## diamond cubic elemental silicon (No. 227), substitutional Al impurity paired with Cu at an interstitial site, most stable configuration of each charge state
HSE06 hybrid DFT results
defect relaxation volume for q = 0: 10.4 Å^3
biaxial strain coefficient of the formation energy, (001) plane, tensile strain positive, charge state q = 0: -80 meV/%
lowest slope of formation energy vs. tensile strain among defect orientations, uniaxial stress along [110], charge 0: -46 meV/%
strain derivative of the defect formation energy for uniaxial stress along [110] (tensile strain positive), charge state 0, maximum over defect orientations: -28 meV/%

## WC-type tantalum(III) nitride, Au atom occupying a Ta lattice site
DFT (PBEsol) results
remark: not checked against measurements
trace of the relaxation volume tensor: 3.4 Å^3
biaxial strain coefficient of the formation energy, (001) plane, tensile strain positive: -202 meV/%
∂E_form/∂ε for [100] uniaxial loading with free lateral relaxation, tensile strain positive: -71 meV/%

## CuAu-I ordered InGaAs2 (No. 115), antisite As on the In sublattice, ordered alloy, ground-state structure in each charge state
r2SCAN meta-GGA results
remark: not checked against measurements
ΔV_rel (q = +1, EF = EV): -1.0 Å^3
V_rel (q = +1, EF = CBM): 14.4 Å^3
linear strain dependence of the formation energy under in-plane biaxial tension on (001), defect charge +1, Fermi level pinned at the valence band edge: -30 meV/%
slope of defect formation energy vs. tensile strain, uniaxial stress loading along tetragonal [100], charge +1, Fermi level at VBM: -15 meV/%

## quartz-type germanium(IV) oxide, Ge vacancy paired with H at an interstitial site, most stable configuration of each charge state
r2SCAN meta-GGA results
remark: not checked against measurements
defect relaxation volume for q = 0: -11.8 Å^3